crystal & symmetry & theory & remark & maximum zone-center phonon frequency (no LO-TO splitting) [cm⁻¹] \\
\hline
Sb2Se2SnTe2 & R3m, No. 160 & SevenNet-l3i5+D3(BJ) (machine-learned potential) & without LO-TO splitting & 184 \\
NbSiC2 & P3m1 & PBE & without LO-TO splitting & 700 \\
FeNi2Ti2Zr & P21/m, No. 11 & MACE-MPA-0 (machine-learned potential) & doubtful; without LO-TO splitting & 281 \\
ordered GaP0.4As0.6 & Imm2, No. 44 & PBEsol & without LO-TO splitting & 362 \\
CN2Ta2W & Amm2, No. 38 & PET-OMAD-S (machine-learned potential) & without LO-TO splitting & 748 \\
ordered W0.5Mo0.5Si2 & C2/m, No. 12 & PBE & without LO-TO splitting & 429 \\
Hf2S6Zr & C2/m, No. 12 & SevenNet-l3i5+D3(BJ) (machine-learned potential) & without LO-TO splitting & 339 \\
As2Ga4InP3 & Cm, No. 8 & PET-OMAD-S (machine-learned potential) & without LO-TO splitting & 359 \\